DFT results

Calculations on tetragonal MgHfPd [P4/nmm] with DFT (PBEsol) yield a lowest q = 0 optical phonon frequency ν<sub>opt</sub> (minus sign if imaginary) of 89.54 cm^-1.
With PET-MAD-S 1.6+D3(BJ) (machine-learned potential), we obtain for triclinic Be<sub>2</sub>Zn<sub>3</sub>CdSeS<sub>3</sub>Te<sub>2</sub> [P1] a Voigt–Reuss–Hill shear modulus of 32.80 GPa, a Young's modulus E in the Hill approximation of 84.22 GPa, a highest Gamma-point phonon wavenumber of the calculated cell of 537.3 cm^-1, a mixing enthalpy with respect to P1 Be<sub>2</sub>Zn<sub>3</sub>CdSe<sub>4</sub>Te<sub>2</sub> and P1 Be<sub>2</sub>Zn<sub>3</sub>CdS<sub>4</sub>Te<sub>2</sub> of 9.873 meV per atom, a Poisson's ratio (Voigt–Reuss–Hill average) of 0.284 and a longitudinal sound velocity v<sub>l</sub> (polycrystalline) of 4.705 km/s.
Calculations on orthorhombic Ni<sub>5</sub>Sn [Cmmm] with r2SCAN meta-GGA (remark: without LO-TO splitting) yield a highest Γ-point phonon frequency of 261 cm^-1.
With r2SCAN meta-GGA, we obtain for tetragonal VMn<sub>2</sub> [I4/mmm] a density of states within about 0.2 eV of the Fermi energy of 1.053 states/eV per atom and an average band velocity magnitude at E<sub>F</sub> of 3.344 10⁵ m/s.
Calculations on cubic BaSrAuSb [F-43m] with PET-OMAD-S (machine-learned potential) yield a longitudinal sound velocity v<sub>l</sub> (polycrystalline) of 2.964 km/s, a v<sub>t</sub> (polycrystal) of 1.615 km/s and a Debye temperature derived from elastic moduli of 170.0 K.
Calculations on cubic Mg<sub>3</sub>CdTe<sub>4</sub> [P-43m] with r2SCAN meta-GGA yield an average volume per atom of 34.1 Å^3/atom.
Experimentally, MgTi2O5 (Cmcm) has a band gap of 3.6 eV (298 K). With evGW@r2SCAN, we obtain for MgTi2O5 [Pmmn] a calculated bandgap energy of 6.68 eV.
With HSE06 hybrid DFT, we obtain for InGaPSb [P2221] a formation energy of -0.25 eV atom⁻¹.
Calculations on monoclinic AlVO<sub>4</sub> [C2/m] with DFT (PBEsol) yield a formation energy of -2.66 eV atom⁻¹.
With HISS, we obtain for tetragonal BaSr<sub>2</sub>Zn [I4/mmm] a density of states within about 0.2 eV of the Fermi energy of 0.894 states/eV per atom.
Calculations on triclinic AsPO<sub>2</sub>F<sub>6</sub> [P-1] with r2SCAN+rVV10 yield an average volume per atom of 12.5 Å^3/atom.
Calculations on rhombohedral Y<sub>2</sub>Ru<sub>3</sub>Ni [R-3m] (on the lattice of Sc2Ru3Ni) with DFT (PBEsol) yield a basal-plane resistivity due to electron-phonon scattering at 300 K of 19.76 micro-ohm cm, a c-axis resistivity due to electron-phonon scattering at 300 K of 78.58 micro-ohm cm, an electron-phonon mass enhancement parameter λ of 0.344 and an electron mean free path λ (300 K) of 7.512 nm.
With PET-OMAD-S+D3(BJ) (machine-learned potential), we obtain for 21R-SiC [R3m] (+2.4% uniaxial strain along [1-100]) an energy relative to the unstrained structure of 8.033 meV per atom and a uniaxial stress (+ tensile, − compressive) of 10.47 GPa.
With r2SCAN meta-GGA, we obtain for cubic ZrTa<sub>3</sub>C<sub>4</sub> [Pm-3m] a formation energy of -0.82 eV atom⁻¹.
Calculations on tetragonal Ta<sub>2</sub>RhSi<sub>2</sub> [P4/mbm] with optB88-vdW yield a density of states within about 0.2 eV of the Fermi energy of 0.606 states/eV per atom.
With r2SCAN meta-GGA, we obtain for plattnerite (PbO<sub>2</sub>) (+1% biaxial strain in the (110) plane) an energy relative to the unstrained structure of 3.282 meV per atom and a mean in-plane stress σ<sub>∥</sub> (positive = tensile) of 3.644 GPa.